Computed values

## hP16-tungsten triboride
r2SCAN results
spin polarization of the current (negative for minority spin): 0.0 %
lowest Drude plasma frequency in any crystal direction: 2.53 eV
max. eigenvalue of the ωp tensor: 3.50 eV
product of bulk resistivity and electron mean free path: 41.1 10⁻¹⁶ Ω m²
minimum ρλ over the transport axes: 28.2 10⁻¹⁶ Ω m²
resistivity–mean free path product along the least favorable axis: 53.3 10⁻¹⁶ Ω m²

## MgCd (Pmma)
r2SCAN results
spin polarization of the current (negative for minority spin): 0.0 %